Calculated properties

DFT-PBEsol gives Y3TaO7 [Cmmm] a calculated lowest direct bandgap of 3.455 eV.